DFT results

Ni2Al3 [P-3m1], Mg on Ni's site by PBEsol + defect scattering theory (remark: not checked against measurements) -> residual resistivity in the dilute limit (averaged over directions) 7.15 μΩ cm per at.%
bixbyite indium sesquioxide, Si–O defect pair (Si$_{\mathrm{In}}$–O$_{\mathrm{i}}$), charge +2, spin 1/2, on the In site with 6 O at a mean 2.19 Å, about C1 symmetry, nucleus: O with 1 Si at 1.77 Å and 2 In at 2.21 to 2.25 Å, 2.36 Å from the atom with the most spin by DD-PBE0 on HSE06 geometries (remark: the sign means little, as η is near 1) -> quadrupole coupling eQVzz/h of ¹⁷O -3.23 MHz
elementary step SiHF* → SiF* + H* at the Co/Si-terminated (100) surface of CoSi by optB88-vdW//rev-vdW-DF2 (remark: the same calculation in rev-vdW-DF2 missed its lab check) -> activation barrier from the adsorbed reactant 0.21 eV
ionizing electron–CF$_{3}$NF$_{2}$ collision producing CF$_{3}$ + NF$_{2}$⁺ + 2e in the gas phase, parent molecule: pentafluoromethylamine by PBE0-D3(BJ)//ωB97X-D3(BJ) -> thermochemical threshold energy at 0 K 14.16 eV